First-principles data

At the DFT-r2SCAN level, Ru2TiAl [#123] shows an electronic DOS at the Fermi energy of 0.62 per eV per atom.
At the DFT-r2SCAN level, Ca4AgAuN [#63] shows an electronic DOS at the Fermi energy of 0.31 per eV per atom.